Computed values

Si(111) with a full monolayer of OH groups in on-top sites, gain peak (mostly the O-H stretch of OH bonded to Si) in the infrared difference spectrum (after less before, reacting groups only, field normal to the surface, 20 cm-1 line width) of the step O-H* + SiMe3(NMe2) → O-SiMe3* + HNMe2, 1.2 nm² surface cell by r2SCAN+rVV10 (remark: not checked against measurements; an idealized termination; the product may have lower forms) → IR intensity increase ΔI per cell, as one line of the same peak height 39 km/mol
hydroxylated α-Al2O3(0001) with a bridging OH density of 15.3 nm⁻², gain peak (mostly the O-H stretch of hydrogen-bonded OH bonded to two Al; the lower in wavenumber of 2 such) in the infrared difference spectrum (after less before, reacting groups only, field normal to the surface, 20 cm-1 line width) of the step O-H* + MoOCl4 → O-MoOCl3* + HCl, 1.4 nm² surface cell by r2SCAN+rVV10 (remark: not checked against measurements; the product may have lower forms) → IR intensity increase ΔI per cell, as one line of the same peak height 78 km/mol
α-cristobalite SiO2(101) with 4.9 single silanols per nm², gain peak (mostly the O-H stretch of hydrogen-bonded OH bonded to Si) in the infrared difference spectrum (after less before, reacting groups only, field normal to the surface, 20 cm-1 line width) of the step O-HfCl3* + Me2NNH2 → O-HfCl2(NHNMe2)* + HCl (earlier: HfCl4 binds at O-H and loses Cl as HCl), 1.6 nm² cell by r2SCAN+rVV10 (remark: not checked against measurements; the product may have lower forms) → IR intensity increase ΔI per cell, as one line of the same peak height 140 km/mol